r²SCAN run on a-InGaZnO₄ at a low density of 5.24 g/cm³, O atom (bonded to 2 Ga and 1 Zn; 2.85 Å from the defect) at an O vacancy holding one H (charge -1; as H on metal; the missing O was bonded to 2 In and 2 Zn; nearest metals In at 1.5 Å, In at 2.1 Å, Zn at 2.5 Å, Zn at 2.6 Å and Ga at 3.9 Å) (remark: not checked against measurements; a learned potential made the glass; metals trap two of the electrons, and in HSE06 such forms are almost never as stable as charge +1; without the cell's charged background, about 0.2 eV higher per unit of positive charge; with the core hole its sign may differ) finished: O 1s binding energy shift in the initial-state approximation, relative to the O mean in the pristine film = 0.26 eV, O 1s binding energy shift without final-state effects, relative to the same atom in the absence of the defect = 0.04 eV
HSE06 on r2SCAN+rVV10 geometries run on monolayer In₂Se₃ with the α-In₂Se₃-type structure, εxx = εyy = -2%, uniform P → −P switching in a fixed cell (remark: not checked against measurements; rough at this method's coarser settings; not at this method's own saddle) finished: switching barrier = 38.37 meV per 5-atom cell
transition-state theory on rev-vdW-DF2//r2SCAN+rVV10 run on W (110), bare, tetrakis(dimethylamido)hafnium adsorbed on a full inhibitor layer of methoxytrimethylsilane (bound by SiMe3(OMe) → SiC4H11O* + ½ H2; 2.7 per nm²), less one molecule per cell,, supercell area 1.48 nm², p_gas = 10 Pa (remark: not checked against measurements; its electronic state is in doubt; with estimated vibrations) finished: log10 θ_mol,eq (fractional, non-reactive) at 250 °C = -6.8
rev-vdW-DF2 run on adsorbed NBN on Mo(110) (remark: this method missed its lab check) finished: ΔEf (vs. NH₃(g), BH₃(g), H₂(g)) = -3.15 eV
ωB97M-V//ωB97X-D3(BJ) run on the gas-phase dissociative electron attachment e⁻ + IrClBr3 → IrClBr2⁻ + Br (remark: not checked against measurements; a ground state's spin is unsure) finished: thermochemical onset at 0 K = -1.93 eV
HSE06 on r2SCAN geometries run on amorphous phase of In-Ga-Zn-O with 10:1:1 cation stoichiometry, O atom (bonded to 3 In; 3.67 Å from the defect) at interstitial H (charge +1; as a hydroxyl; nearest metals Zn at 2.2 Å, In at 2.6 Å, In at 2.7 Å, In at 2.8 Å and In at 2.9 Å) (remark: such values missed their lab check; a learned potential made the glass) finished: ¹⁷O QCC (C_Q) = -3.32 MHz
transition-state theory on RPBE//r2SCAN+rVV10 run on H-covered Si₀.₅Ge₀.₅(100) surface (2×1, 1 H on each dimer atom), etch step (*Si)Si(OH)3 + H2O(g) → *SiH + Si(OH)4(g) (H2O breaking the last Si-Si back bond; once the site has reacted with 2 H2O), Si site with initial bond lengths Si–O 1.63, 1.64, 1.65 Å and Si–Si 2.36 Å, 2.36 Å bond cleaved, 1.22 nm² cell (remark: r2SCAN+rVV10 missed its lab check on barriers; one random arrangement of the alloy) finished: decadic logarithm of the barrier-crossing frequency per vacant site in s⁻¹ from the gas at 1 Torr and 25 °C = -20.6, decadic logarithm of the barrier-crossing frequency per vacant site in s⁻¹ from the gas at 1 Torr and 250 °C = -11.1, decadic logarithm of the barrier-crossing frequency per vacant site in s⁻¹ from the gas at 1 Torr and 600 °C = -6.0
binary-encounter-Bethe (BEB) theory on Hartree-Fock orbitals with an ωB97M-V threshold run on gaseous SiMe(NH2)2, name: diamido(methyl)silicon (remark: not checked against measurements) finished: maximum total EI cross section = 11.5 Å², electron energy E_max at peak ionization cross section = 72 eV
HSE06 (relaxed in HSE06) run on O₂_i molecule in a-In-Ga-Zn-O at an In:Ga:Zn atomic ratio of 1:1:4, site next to a void, relaxing at q = 0 to triplet O₂ with one O–Zn bond of 2.30 Å and no metal bond on the other O (remark: a learned potential made the glass; not checked against measurements, and a related check on crystals missed; one site in one model; includes a lasting rearrangement of the glass) finished: effective U parameter (correlation energy) = 0.26 eV
r²SCAN run on amorphous oxide of In and Ga in the atomic ratio 3:1, Ga atom (bonded to 4 O; 3.98 Å from the defect) at interstitial H (charge -1; as a hydroxyl; nearest metals In at 2.5 Å, In at 2.7 Å, In at 2.7 Å, In at 2.7 Å and In at 2.8 Å) (remark: not checked against measurements; a learned potential made the glass; it may ionize in a larger cell; metals trap two of the electrons, and in HSE06 such forms are almost never as stable as charge +1; without the cell's charged background, about 0.2 eV higher per unit of positive charge; with the core hole its sign may differ) finished: Ga 1s binding energy shift in the initial-state approximation, relative to the Ga mean in the pristine film = -0.27 eV, Ga 1s binding energy shift without final-state effects, relative to the same atom in the absence of the defect = -0.03 eV
r²SCAN run on amorphous In₂O₃, In atom (bonded to 5 O and 1 H; to 6 O without the defect; 2.20 Å from the defect) at an O vacancy holding one H (charge +1; as H on metal; the missing O was bonded to 3 In; nearest metals In at 2.1 Å, In at 2.3 Å, In at 3.1 Å, In at 3.7 Å and In at 3.9 Å) (remark: not checked against measurements; a learned potential made the glass; includes a lasting rearrangement of the glass; without the cell's charged background, about 0.2 eV higher per unit of positive charge; with the core hole its sign may differ) finished: In 1s binding energy shift in the initial-state approximation, relative to the In mean in the pristine film = 0.34 eV, In 1s binding energy shift without final-state effects, relative to the same atom in the absence of the defect = 0.30 eV
HSE06 run on Gd,Ge-codoped polar orthorhombic (Pca2_1) HfO₂ with Gd on 12.5% and Ge on 6.25% of the cation sites and compensating vacancies on 3.12% of the O sites, zero pressure, one Hf₂₆Gd₄Ge₂O₆₂ SQS (remark: not checked against measurements) finished: isotropic aggregate bulk modulus, (KV + KR)/2 = 191 GPa, arithmetic mean of the Voigt and Reuss shear moduli = 86 GPa